Computed values

With r2SCAN on HSE06 geometries, we obtain for the magnesium–carbon complex (Mg_{Al}–C_{O}) in sapphire (Al2O3) (charge 0, spin 1/2, about C1 symmetry, nucleus: Al with 5 O at 1.85 to 1.98 Å and 1 C at 2.05 Å, 2.05 Å from the atom with the most spin) a ²⁷Al CQ of -4.94 MHz and an atomic spin population (Voronoi partitioning) of 0.030 electrons.
Calculations on the vacancy–silicon complex (V_{N}–Si_{Al}) in wurtzite AlN (charge +1, spin 1/2, about Cs symmetry, nucleus: Al with 4 N at 1.88 to 1.90 Å, 6.3 Å from the atom with the most spin, mean of 2 alike) with DD-PBE0 on HSE06 geometries yield a ²⁷Al CQ of 1.55 MHz and an atomic spin population (Voronoi partitioning) of 0.005 electrons.